We ran r²SCAN+rVV10 with HSE06 band edges on trigonal CaZn<sub>2</sub>As<sub>2</sub>(10-11) on top of orthorhombic Pb<sub>2</sub>OClF(010) and found that its valence offset (film less substrate) is 3.30 eV and its conduction offset (film less substrate) is 1.18 eV.

When trigonal Sm<sub>2</sub>O<sub>2</sub>Se(01-11) on top of orthorhombic AlInN<sub>2</sub>(100) [wurtzite (11-20)] is calculated with r²SCAN+rVV10 with HSE06 band edges (remark: 4f levels left out), the valence offset (film less substrate) is 0.361 eV and the conduction offset (film less substrate) is 0.818 eV.

When cubic InAs(110) on top of TiO<sub>2</sub>(110) (P4<sub>2</sub>/mnm) is calculated with r²SCAN+rVV10 with HSE06 band edges, the valence offset (film less substrate) is 1.92 eV and the conduction offset (film less substrate) is -1.16 eV.

When tetragonal PrSF(001) on top of rhombohedral RbHoS<sub>2</sub>(10-11) is calculated with r²SCAN+rVV10 with HSE06 band edges (remark: 4f levels left out), the valence offset (film less substrate) is -0.173 eV and the conduction offset (film less substrate) is -1.25 eV.

We ran r²SCAN+rVV10 with HSE06 band edges on monoclinic HfSe<sub>3</sub>(001) on top of monoclinic Al<sub>2</sub>O<sub>3</sub>(100) and found that its valence offset (film less substrate) is 1.95 eV and its conduction offset (film less substrate) is -3.86 eV.

When cubic HfO<sub>2</sub>(110) on top of rhombohedral RhF<sub>3</sub>(10-14) is calculated with r²SCAN+rVV10 with HSE06 band edges, the valence offset (film less substrate) is -0.0112 eV and the conduction offset (film less substrate) is 2.22 eV.

We ran r²SCAN+rVV10 with HSE06 band edges on zircon-type ZrSiO<sub>4</sub>(100) on top of rhombohedral Al<sub>4</sub>C<sub>3</sub>(0001) and found that its valence offset (film less substrate) is -4.84 eV and its conduction offset (film less substrate) is -0.496 eV.

When cubic GaAs(110) on top of loellingite FeAs<sub>2</sub>(010) is calculated with r²SCAN+rVV10 with HSE06 band edges, the valence offset (film less substrate) is 0.233 eV and the conduction offset (film less substrate) is 0.215 eV.

When orthorhombic SrZrO<sub>3</sub>(010) on top of cubic CaS(100) is calculated with r²SCAN+rVV10 with HSE06 band edges, the valence offset (film less substrate) is -1.92 eV and the conduction offset (film less substrate) is -0.00984 eV.

When monoclinic HgCdO<sub>2</sub>(11-1) on top of cubic BP(110) is calculated with r²SCAN+rVV10 with HSE06 band edges, the valence offset (film less substrate) is -1.20 eV and the conduction offset (film less substrate) is -1.30 eV.

When tetragonal KAlF<sub>4</sub>(001) on top of cubic LiCl(100) is calculated with r²SCAN+rVV10 with HSE06 band edges, the valence offset (film less substrate) is -0.409 eV and the conduction offset (film less substrate) is 1.40 eV.

We ran r²SCAN+rVV10 with HSE06 band edges on Pm-3m K3OI(110) on P63/mmc MoTe2(0001) and found that its valence offset (film less substrate) is 0.400 eV and its conduction offset (film less substrate) is 1.55 eV.

When Fm-3m Na2S(111) on F-43m InSb(111)A, fit 2 is calculated with r²SCAN+rVV10 with HSE06 band edges, the valence offset (film less substrate) is -2.31 eV and the conduction offset (film less substrate) is 1.19 eV.

When R-3m NaErS2(0001) on P-3m1 Ag2BaS2(10-11), fit 2 is calculated with r²SCAN+rVV10 with HSE06 band edges (remark: 4f levels left out), the valence offset (film less substrate) is -0.506 eV and the conduction offset (film less substrate) is 0.646 eV.

When hexagonal WSe<sub>2</sub>(0001) on top of tetragonal La<sub>2</sub>Pd<sub>2</sub>O<sub>5</sub>(100) is calculated with r²SCAN+rVV10 with HSE06 band edges, the valence offset (film less substrate) is 0.535 eV and the conduction offset (film less substrate) is -0.910 eV.

When cubic Li<sub>2</sub>S(110) on top of cubic BaSnO<sub>3</sub>(110) is calculated with r²SCAN+rVV10 with HSE06 band edges, the valence offset (film less substrate) is 2.15 eV and the conduction offset (film less substrate) is 3.89 eV.